Computed values

amorphous In2O3, H atom (neighbours In at 1.83 Å (which has 4 O), In at 2.13 Å (5 O), In at 2.39 Å (4 O); nearest O at 2.76 and 2.79 Å) at an O vacancy holding one H (charge +1; as H on metal; the missing O was bonded to 4 In; nearest metals In at 2.0 Å, In at 2.3 Å, In at 2.4 Å, In at 2.8 Å and In at 4.0 Å)
functional: LAK on r2SCAN geometries
remark: such values missed their lab check, which had only other elements; a learned potential made the glass
NQCC C_Q for ²H: 0.042 MHz
ηQ: 0.51

Si0.5Ge0.5(100) passivated with OH on the Si end and H on the Ge end of every dimer, switching sides from one dimer to the next in the row, Cl atom (bonded to Si of the surface) of reacted ClF3 (split into Cl (on Si) and 3 × F (on Si)), surface coverage 0.82 nm⁻²
functional: r2SCAN ΔSCF on r2SCAN+rVV10 geometries
remark: one random arrangement of the alloy; other products may be lower
Cl 2p3/2 core ionization energy (relative to the vacuum level of the surface with no adsorbate, calibrated using one experimental peak): 204.41 eV

hydroxylated anatase TiO2(001) at a terminal OH coverage of 4.7 nm⁻², Ti atom (in C7H11NTi; bonded to N and 5 C, and to 2 O of the surface) of the adsorbed product of the step O-H* + O-Ti(C5H5)(NMe2)2* → (O)2Ti(C5H5)(NMe2)* + HNMe2 (earlier: TiCp(NMe2)3 binds at O-H and loses NMe2 as HNMe2), surface coverage 0.78 nm⁻²
functional: PBEsol ΔSCF on r2SCAN+rVV10 geometries
remark: its lab check passed, but had no case like this; the real surface's full reconstruction is left out; its calibration, in a metal, may not carry over; the product may have lower forms; less sure for a transition metal in a compound
Ti 2p3/2 core ionization energy (relative to the vacuum level of the surface with no adsorbate, calibrated using one experimental peak): 461.65 eV

clean Pd(111) surface, N atom (in C6H14NSi; bonded to 2 C and Si) of reacted SiH3(NiPr2) (split into C6H14NSi (on Pd) and 3 × H (on Pd)), surface coverage 0.95 nm⁻²
functional: PBEsol ΔSCF on r2SCAN+rVV10 geometries
remark: not checked against measurements; other products may be lower
N 1s CLS (reference: N bonded to 2 C and Si in SiH3(NiPr2) gas, WF of the adsorbate-free surface added): -0.33 eV